| Crystal | System | Method | Remark | Result |
|---|---|---|---|---|
| reaction Mo(CH2CHCH2)Cp(CO)2* → MoCp(CO)2* + CH2CHCH2* on Mo(110) precovered with 9.1 CO per nm² | lateral cell area: 1.75 nm² | harmonic transition-state theory on r²SCAN+rVV10//rev-vdW-DF2 | the same calculation in rev-vdW-DF2 missed its lab check on clean surfaces' barriers; the barrier may be far too high, as the path may not begin at the reactant's lowest pose; any barrier to entering the layer is left out; may be too fast, as any rise to the separated fragments isn't counted | log10 γ (reaction probability per gas-phase collision with the surface, no blocking by the layer, 300 °C) 0.0 |
| OH/H-terminated Ge(100)-(2×1) (one of each per dimer, all OH on the same side of the dimer row) | band of the rock of CH3 bonded to N (mixed with the N-C stretch of CH2 bonded to C and N; rock of CH3 bonded to C; the higher in wavenumber of 2 such; 3 modes per cell) at the reacting site after the step O-H* + Hf(NEtMe)4 → O-Hf(NEtMe)3* + HNEtMe, A_cell = 1.3 nm² | rev-vdW-DF2 | the product may have lower forms | intensity-weighted centroid of the harmonic frequencies 1209 cm⁻¹ |
| a-GaZnO (Ga:Zn = 1:1) | Ga atom (neighbours O at 1.81, 1.82, 1.83 and 1.86 Å; nearest metal Zn at 2.81 Å; 2.29 Å from the defect) at interstitial H (charge +1; as a hydroxyl; nearest metals Ga at 2.3 Å, Ga at 2.3 Å, Zn at 2.4 Å, Ga at 2.7 Å and Zn at 3.0 Å) | HSE06 ΔSCF on r²SCAN geometries | not checked against measurements; a learned potential made the glass; includes a lasting rearrangement of the glass; without the cell's charged background, about 0.2 eV higher per unit of positive charge | Ga 2p binding energy relative to the average for gallium in the defect-free film -0.15 eV |
| F diffusion into the Si-terminated ZrSi2(021) surface | axes c < a < b, weakest-bound atom of a 4.9 F atoms/nm² adlayer (3 per cell), others kept on the surface, from its most stable surface site to its most stable site within 2.58 Å below the surface | r²SCAN+rVV10 + harmonic transition-state theory on rescaled rev-vdW-DF2 geometries and vibrations | not checked against measurements; the saddle leads to a state with another adatom moved | log₁₀(k/s⁻¹) at 200 °C -26.1; log₁₀(k/s⁻¹) at 300 °C -19.4; log₁₀(k/s⁻¹) at 400 °C -14.8 |
| hydroxylated rutile SnO2(110), with 4.7 terminal OH and 4.7 bridging OH per nm² | ordered monolayer of the silanetriol C18H40O3Si (O-H* + R-Si(OH)3 → O-Si(OH)2R* + H2O, R = octadecyl), surface density 3.11 molecules per nm², 2 in each cell | r²SCAN+rVV10 on rev-vdW-DF2 geometries | this kind of calculation missed its lab check; sensitive to the slab's thickness; such changes were mostly too negative; the silanes aren't cross-linked | ΔΦ (vacuum level shift, no band bending) 0.38 eV |
| Ga2O3 in the amorphous phase | O atom (bonded to 3 Ga; 3.32 Å from the defect) at interstitial H (charge -1; as a hydroxyl; nearest metals Ga at 2.4 Å, Ga at 2.5 Å, Ga at 2.8 Å, Ga at 3.0 Å and Ga at 3.0 Å) | r²SCAN | such values missed their lab check; a learned potential made the glass; metals trap two of the electrons; includes a lasting rearrangement of the glass | ¹⁷O quadrupolar coupling constant C_Q 6.41 MHz; EFG asymmetry parameter η 0.29 |
| antipolar Pbca-HfO2 with 12.5% of the host cations replaced by yttrium and 6.25% by molybdenum | relaxed lattice parameters and positions (zero stress), one Hf26Y4Mo2O64 SQS, no configurational averaging | HSE06 on r²SCAN+rVV10 geometries | not checked against measurements | total energy difference with respect to the polar Pca2_1 polymorph 2.1 meV per formula unit |
| near-interfacial O_i defect in an a-SiO2/a-InGaZnO4 stack | d = 3.7 Å from interface 1 into a-InGaZnO4, bonding: 1 O (q = +2), 2 Ga + 1 In (q = -2) | HISS | one site in one model; a metastable level in HSE06; includes a wider rearrangement of the stack; the defect moves or rebonds away from this site; its depth differs with its charge; the same calculation in HSE06 missed its lab check | (+1/0) charge transition level above the VBM of amorphous InGaZnO4 1.56 eV |
| single Ti adatom at a square-microfacet (A-type) step on the Al(111) surface | - | PBEsol | the same calculation in r2SCAN+rVV10 missed its lab check on barriers; the adatom is metastable, as it's lower once it enters or rearranges the surface | activation energy for adatom hopping on the upper terrace 0.109 eV; diffusion barrier for hopping along the lower step edge 0.359 eV; hopping barrier for interlayer transport down the step, measured from the upper-edge site 1.021 eV; ESB for a descending hop (descent transition state relative to terrace transition state) 0.810 eV; activation energy for step descent via the exchange mechanism, starting at the upper edge 0.002 eV; Ehrlich–Schwöbel barrier via atomic exchange (saddle-point energy at the step minus that on the terrace) -0.210 eV |
| polar orthorhombic Hf0.75Zr0.25O2 with Ge substituting for 6.25% of the cations | no applied stress, random alloy modelled by one Hf23Zr7Ge2O64 SQS, single-domain, axis convention: 1 the longest axis, 3 parallel to P on the fluorite-referenced branch | PBEsol | not checked against measurements | piezoelectric constant e33 -1.66 C/m²; piezoelectric constant e31 -2.48 C/m²; piezoelectric constant e32 -1.76 C/m²; piezoelectric constant e15 -0.48 C/m²; piezoelectric constant e24 0.80 C/m² |
| surface reaction CH2CHCH2_ads → CH2CHCH_ads + H_ads on NiSi(010) terminated by both Ni and Si atoms (axis convention b < a < c) | - | rev-vdW-DF2 | - | C-H bond length in the transition state (breaking bond) 1.73 angstrom; abs(ν_imag) at the TS, rigid slab 901 cm⁻¹; net adsorbate charge at the transition state from Bader analysis -1.95 e; ZPE correction to Ea,fwd -0.12 eV |
| *CH2CHCCCHCHC → *CHCHCCCHCHC + *H over Ir(100) | - | r²SCAN+rVV10//rev-vdW-DF2 | the same calculation in rev-vdW-DF2 missed its lab check | activation energy (Ea) relative to the adsorbed reactant state 0.27 eV |